Simulation summary

1. isolated slab with 8 metal-atom layers built from bulk P42/nmc Hf0.5Zr0.5O2 in the (100) orientation, indexed on a 3.6 × 3.6 × 5.2 Å cell, Hf and Zr in alternate planes, at -1.5% biaxial strain, bare: HSE06 on r2SCAN+rVV10 geometries (remark: not checked against measurements) parent-crystal energy at the film's strain, referenced to the bulk monoclinic P21/c phase at zero strain 138.5 meV per cation